{"compound": "V2W5C2N5", "space_group": "P3m1", "system": "Mo substituting for W (site 4 of 5), 6.67% Mo", "method": "optB86b-vdW", "mean density of states in a window of roughly ±0.4 eV centred on E_F [states/eV per atom]": 0.340}
{"compound": "Ta2Ru3", "space_group": "I4/mmm", "system": "neutral Ta vacancy, 25-atom cell", "method": "OFR2", "remark": "doubtful: the average over energy may be far from the value at the Fermi level itself, and can even change the other way", "mean density of states in a window of roughly ±0.4 eV centred on E_F [states/eV per atom]": 0.701}
{"compound": "rhombohedral CoPd5", "space_group": "R32", "method": "DFT-LDA", "mean density of states in a window of roughly ±0.4 eV centred on E_F [states/eV per atom]": 1.495, "spin polarization near the Fermi level [%]": -43.49, "maximum spin magnetic moment on a single atom [Bohr magnetons]": 2.091}
{"compound": "LaAl3Si", "space_group": "I4mm", "system": "neutral La vacancy, 25-atom cell", "method": "r2SCAN+rVV10", "mean density of states in a window of roughly ±0.4 eV centred on E_F [states/eV per atom]": 0.421}